{"formula": "Bi₂SeTe₂", "case": "two-dimensional structure, two layers, turned 180°, Te over Te", "xc": "vdW-DF-cx", "IP [eV]": 5.3}
{"formula": "gallium sulfide GaS", "case": "two-dimensional structure", "xc": "PBE+D4", "IP [eV]": 6.3}
{"formula": "molybdenum selenide MoSe₂", "case": "two-dimensional structure, two layers, turned 180°, Se over a hollow", "xc": "DFT-r2SCAN", "IP [eV]": 5.3}
{"formula": "copper iodide CuI", "case": "two-dimensional structure, two layers, parallel, I over Cu", "xc": "PBEsol+D3(BJ)+SOC", "IP [eV]": 4.4}
{"formula": "MoSeTe", "case": "two-dimensional structure, two layers, turned 180°, Se over Mo", "xc": "PBE+D3(BJ)", "remark": "doubtful", "IP [eV]": 4.2}
{"formula": "ordered GaSe₀.₅S₀.₅", "case": "two-dimensional structure, two layers, parallel, Se over Ga", "xc": "DFT (LDA)", "remark": "doubtful", "IP [eV]": 5.9}
{"formula": "WSSe", "case": "two-dimensional structure, two layers, parallel, Se over a hollow", "xc": "DFT-r2SCAN", "remark": "doubtful", "IP [eV]": 5.8}
{"formula": "molybdenum telluride MoTe₂", "case": "two-dimensional structure, two layers, turned 180°, Te over a hollow", "xc": "optB86b-vdW", "IP [eV]": 5.1}
{"formula": "BiSbSe₂Te", "case": "two-dimensional structure", "xc": "r2SCAN+D3(BJ)", "IP [eV]": 5.8}
{"formula": "WS2", "case": "sheet, two layers, turned 180°, S over S", "xc": "r2SCAN+rVV10", "IP [eV]": 5.7}
{"formula": "ordered InSe₀.₅S₀.₅", "case": "two-dimensional structure, two layers, turned 180°, Se over In", "xc": "r2SCAN+rVV10", "remark": "doubtful", "IP [eV]": 6.3}
{"formula": "BiSbSe₃", "case": "two-dimensional structure", "xc": "vdW-DF-C09", "remark": "doubtful", "IP [eV]": 5.7}